Simulation summary

Crystal & Space group & Functional & Remark & Result \\
\hline
Hf4GaN2 & Cmcm & r²SCAN & metallic, and in good metals electrons carry most of the heat & Wiedemann–Franz estimate of κ$_e$ at T = 300 K 19 W/(m·K); bulk modulus divided by modulus of rigidity 1.85; longitudinal wave speed c$_L$ 5.08 km s⁻¹; transverse speed of sound 2.85 km s⁻¹; average sound speed v$_{avg}$ 3.17 km s⁻¹; T$_{Debye}$ 383 K; theoretical minimum κ$_L$ 0.99 W/(m·K) \\
LiRuSn4 & I4/mcm & r²SCAN & metallic, and in good metals electrons carry most of the heat & Wiedemann–Franz estimate of κ$_e$ at T = 300 K 19 W/(m·K); bulk modulus divided by modulus of rigidity 1.47; longitudinal wave speed c$_L$ 4.38 km s⁻¹; transverse speed of sound 2.62 km s⁻¹; average sound speed v$_{avg}$ 2.90 km s⁻¹; T$_{Debye}$ 314 K; theoretical minimum κ$_L$ 0.71 W/(m·K) \\
IrZn$_2$Ge & P6$_3$/mmc & r²SCAN & metallic, and in good metals electrons carry most of the heat & Wiedemann–Franz estimate of the electron thermal conductivity in PBEsol at 300 K 38 W/(m·K); bulk modulus divided by modulus of rigidity 2.68; longitudinal wave speed c$_L$ 4.63 km s⁻¹; transverse speed of sound 2.31 km s⁻¹; average sound speed v$_{avg}$ 2.59 km s⁻¹; T$_{Debye}$ 310 K; theoretical minimum κ$_L$ 0.83 W/(m·K) \\
Pd2CuAl3 & P-3m1 & r²SCAN & metallic, and in good metals electrons carry most of the heat & Wiedemann–Franz estimate of κ$_e$ at T = 300 K 100 W/(m·K); bulk modulus divided by modulus of rigidity 2.66; longitudinal wave speed c$_L$ 5.80 km s⁻¹; transverse speed of sound 2.90 km s⁻¹; average sound speed v$_{avg}$ 3.26 km s⁻¹; T$_{Debye}$ 404 K; theoretical minimum κ$_L$ 1.1 W/(m·K) \\
SrCuIn$_3$ & I4mm & r²SCAN & metallic, and in good metals electrons carry most of the heat & Wiedemann–Franz estimate of κ$_e$ at T = 300 K 59 W/(m·K); bulk modulus divided by modulus of rigidity 2.00; longitudinal wave speed c$_L$ 3.66 km s⁻¹; transverse speed of sound 2.00 km s⁻¹; average sound speed v$_{avg}$ 2.23 km s⁻¹; T$_{Debye}$ 228 K; theoretical minimum κ$_L$ 0.50 W/(m·K) \\
HfZr$_2$Ag & P4/mmm & r²SCAN & metallic, and in good metals electrons carry most of the heat & Wiedemann–Franz estimate of κ$_e$ at T = 300 K 19 W/(m·K); bulk modulus divided by modulus of rigidity 2.12; longitudinal wave speed c$_L$ 4.35 km s⁻¹; transverse speed of sound 2.34 km s⁻¹; average sound speed v$_{avg}$ 2.62 km s⁻¹; T$_{Debye}$ 281 K; theoretical minimum κ$_L$ 0.65 W/(m·K) \\
ScSnO2 & R-3m & r²SCAN & metallic, and in good metals electrons carry most of the heat & Wiedemann–Franz estimate of κ$_e$ at T = 300 K 62 W/(m·K); bulk modulus divided by modulus of rigidity 2.21; longitudinal wave speed c$_L$ 6.13 km s⁻¹; transverse speed of sound 3.26 km s⁻¹; average sound speed v$_{avg}$ 3.64 km s⁻¹; T$_{Debye}$ 440 K; theoretical minimum κ$_L$ 1.2 W/(m·K) \\
ordered Ba$_{0.5}$Sr$_{0.5}$Mg$_2$ & F$\bar{4}$3m & r²SCAN & metallic, and in good metals electrons carry most of the heat & Wiedemann–Franz estimate of κ$_e$ at T = 300 K 19 W/(m·K); bulk modulus divided by modulus of rigidity 1.68; longitudinal wave speed c$_L$ 4.04 km s⁻¹; transverse speed of sound 2.33 km s⁻¹; average sound speed v$_{avg}$ 2.58 km s⁻¹; T$_{Debye}$ 240 K; theoretical minimum κ$_L$ 0.47 W/(m·K) \\
CaZrIr$_2$Al & I$\bar{4}$m2 & r²SCAN & metallic, and in good metals electrons carry most of the heat & Wiedemann–Franz estimate of κ$_e$ at T = 300 K 22 W/(m·K); bulk modulus divided by modulus of rigidity 3.71; longitudinal wave speed c$_L$ 4.40 km s⁻¹; transverse speed of sound 1.96 km s⁻¹; average sound speed v$_{avg}$ 2.21 km s⁻¹; T$_{Debye}$ 241 K; theoretical minimum κ$_L$ 0.62 W/(m·K) \\
MoCoP$_2$ & P6$_3$/mmc & r²SCAN & metallic, and in good metals electrons carry most of the heat & Wiedemann–Franz estimate of κ$_e$ at T = 300 K 27 W/(m·K); bulk modulus divided by modulus of rigidity 1.70; longitudinal wave speed c$_L$ 7.54 km s⁻¹; transverse speed of sound 4.33 km s⁻¹; average sound speed v$_{avg}$ 4.81 km s⁻¹; T$_{Debye}$ 608 K; theoretical minimum κ$_L$ 1.6 W/(m·K) \\
Ba$_5$Ga$_5$Sn & P$\bar{6}$m2 & r²SCAN & metallic, and in good metals electrons carry most of the heat & PBEsol+SOC carrier thermal conductivity LσT at 300 K 7.8 W/(m·K); bulk modulus divided by modulus of rigidity 1.59; longitudinal wave speed c$_L$ 3.20 km s⁻¹; transverse speed of sound 1.87 km s⁻¹; average sound speed v$_{avg}$ 2.08 km s⁻¹; T$_{Debye}$ 196 K; theoretical minimum κ$_L$ 0.39 W/(m·K) \\
LaGa$_6$Al & P4/mmm & r²SCAN & metallic, and in good metals electrons carry most of the heat & Wiedemann–Franz estimate of κ$_e$ at T = 300 K 39 W/(m·K); bulk modulus divided by modulus of rigidity 3.25; longitudinal wave speed c$_L$ 4.06 km s⁻¹; transverse speed of sound 1.90 km s⁻¹; average sound speed v$_{avg}$ 2.14 km s⁻¹; T$_{Debye}$ 234 K; theoretical minimum κ$_L$ 0.59 W/(m·K) \\